Simulation summary

The reaction N-H* + Hf(NMe2)4 → N-Hf(NMe2)3* + HNMe2 (Hf(NMe2)4 = tetrakis(dimethylamido)hafnium) on aminated monoclinic HfO2(001) with 3.8 × 10¹⁴ cm⁻² bridging NH2 and 3.8 × 10¹⁴ cm⁻² bridging OH (1.06 nm² surface unit cell, gas-phase pressure of 10 Pa) was studied in transition-state theory on ωB97M-V//r2SCAN+rVV10 (remark: r2SCAN+rVV10 missed its lab check on sticking probabilities; crowded by its periodic images; the slab has a lower form; with estimated vibrations), where its log10 of the forward rate constant from the adsorbed state (s⁻¹) at 250 °C equals 7.0.